HSEsol predicts that Sc₄PtNi₂Ga intermetallic (R3̄m) has a density of states within about 0.2 eV of the Fermi energy of 0.488 states/eV per atom, an arithmetic mean of the Voigt and Reuss shear moduli of 48.84 GPa, a VRH Young's modulus of 129.1 GPa, a C11 of 191.3 GPa, a C12 of 91.75 GPa and a C13 of 82.08 GPa.
PBEsol predicts that SrLa2Al2Ge4 (P-1) (P-1 order) has a density of states within about 0.4 eV of the Fermi energy of 0.436 states/eV per atom and a total energy with respect to the Cm-ordered phase of -4.591 meV/atom.
GW (G0W0 from r²SCAN) predicts that C₃H₂₀Cl₂N₂O₅Pt (P1̄) has a theoretical VBM–CBM gap of 4.75 eV.
BEEF-vdW gives BaCu2Se2 (Pnma) (+3% biaxial strain in the (001) plane) an onset of the high-absorption region (α ≥ 10/μm) of 1.813 eV, a reflectance (589 nm) of 32.26 %, a refractive index at 589 nm of 3.490, an imaginary part of the refractive index at 589 nm of 0.671, a refractive index at 193 nm of 1.609 and an imaginary part of the refractive index at 193 nm of 1.992.
PBEsol predicts that MgCd₂SSe₂ (Cmc2₁) has a volume per atom of 26.2 Å^3/atom.
PET-OMat-S (machine-learned potential) gives ruthenium iridium germanide (RuIr₂Ge) (Fm3̄m) a lowest optical phonon frequency at Γ (imaginary shown as negative) of -74.20 cm⁻¹.
LDA gives MnTe2 (R-3m) (-1.6% biaxial strain in the (0001) plane) a total magnetic moment per atom of 0.92 μB/atom.
rev-vdW-DF2 predicts that Hf₂Sn₃S₄Se₆ (P3m1) has a theoretical minimum direct band gap of 0.901 eV.
GAM predicts that magnesium beryllium zinc sulfide (MgBe₂Zn₂S₅) (R3m) (-3% equibiaxial strain in (101̄0)) has an orientationally averaged effective hole mass (harmonic average) of 0.639 m_e, a total energy per atom referenced to zero strain of 15.69 meV/atom and a half-trace of the in-plane stress tensor (compression negative) of -4.480 GPa.
PBEsol gives V₂CSb (P6₃/mmc) an incompressibility of 164 GPa.
r2SCAN gives cesium vanadium nitride (CsVN₂) (Fd3̄m) (uniaxial strain ε = -1% along [110]) a theoretical minimum direct band gap of 0.760 eV.
HSEsol gives Pb₅Si₁₀C (P3m1) a density of states within about 0.4 eV of the Fermi energy of 0.163 states/eV per atom.
r2SCAN predicts that CoPt7Si2 (I4/mmm) has a lattice parameter along the a axis of 3.932 angstrom, a unit-cell edge length c of 19.56 angstrom, a volumetric mass density of 16.25 g/cc and a mean nearest-neighbour distance of 2.507 angstrom.
r2SCAN predicts that LaIrSbO₆ (P312) has a density of states within about 0.4 eV of the Fermi energy of 0.404 states/eV per atom, a spin polarisation near the Fermi level of -70.41 % and a largest local magnetic moment (spin contribution) of 0.654 μ_B.
r2SCAN predicts that PtSeO₄ (Cmcm) has a volumetric mass density of 7.806 g/cc, a mean nearest-neighbour distance of 1.860 angstrom, a lattice parameter along the a axis of 6.529 angstrom, a cell length b of 6.847 angstrom and a Pt-site bond length averaged over the 6 nearest neighbours of 2.022 angstrom.
HSE06 gives Y₃Co₂Zn intermetallic (P4/mmm) a theoretical VBM–CBM gap of 0.00 eV.